Computed values

Formula & Symmetry & System & Theory & Shortest Ag–N separation, defect charge +1 [Å] & Ag displacement from the ideal lattice site, charge state +1 [Å] & Shortest Ag–N separation, defect charge 0 [Å] & Ag displacement from the ideal lattice site, charge state 0 [Å] & Shortest Ag–N separation, defect charge -1 [Å] & Ag displacement from the ideal lattice site, charge state -1 [Å] \\
\hline
Al7BN8 & Cm, No. 8 & Ag replacing B, an ordered alloy & DD-RSH-CAM & 2.16 & 0.10 & 2.17 & 0.20 & 2.18 & 0.13 \\